OSe$_2$ (space group C2) / r2SCAN+D3(BJ) / orientationally averaged effective hole mass (harmonic average) 1.171 m_0 / arithmetic mean of the Voigt and Reuss shear moduli 14.89 GPa / Hill-averaged Young's modulus 36.52 GPa / Poisson's ratio from the Hill-averaged bulk and shear moduli 0.226 / polycrystalline longitudinal elastic wave velocity v$_l$ 2.954 km/s